{"compound": "rhombohedral K₁₄Zn₃As₆O", "space_group": "No. 148", "method": "HSE06", "calculated minimum direct band gap [eV]": 1.31}
{"compound": "trigonal LiCu₃AlSbO₆", "space_group": "No. 149", "method": "HSE06", "calculated minimum direct band gap [eV]": 2.58, "calculated electronic band gap Eg with SOC included [eV]": 2.51}
{"compound": "monoclinic Sr₆Gd₁₂Al₁₂O₄₁", "space_group": "No. 8", "method": "HSE06", "calculated minimum direct band gap [eV]": 1.70, "calculated electronic band gap Eg with SOC included [eV]": 1.26}
{"compound": "rhombohedral CaNbF₆", "space_group": "No. 166", "method": "HSE06", "calculated minimum direct band gap [eV]": 2.36}
{"compound": "trigonal LaAlTeO₆", "space_group": "No. 163", "method": "HSE06", "calculated minimum direct band gap [eV]": 5.81}
{"compound": "NaGaOS", "space_group": "Cmcm", "method": "r2SCAN+rVV10", "calculated minimum direct band gap [eV]": 2.83}
{"compound": "trigonal Li₂UN₂", "space_group": "No. 164", "method": "HSE06", "calculated minimum direct band gap [eV]": 1.97}
{"compound": "cubic Pb₂OsO₆", "space_group": "No. 225", "method": "r2SCAN", "calculated minimum direct band gap [eV]": 0.76}